First-principles data

With PBE, we obtain for Pb3Sn2S2Se3 (space group R3m, rhombohedral) (biaxially strained by -3% in the (001) plane) a mean atomic volume of 27.4 Å3/atom.